First-principles data

* Mn6Co5Ga [Cmmm]: r2SCAN G 100 GPa, modulus of elasticity in tension 246 GPa
* B1 strontium oxide: r2SCAN magnetization M 0.00 μ_B/atom